Computed values

| formula | method | energy change from the start [eV] |
|---|---|---|
| Si: the Si(001) surface with 1 As, 1 P, 1 Si and 2 H added, structure b2ad48 | PBEsol | -0.84 |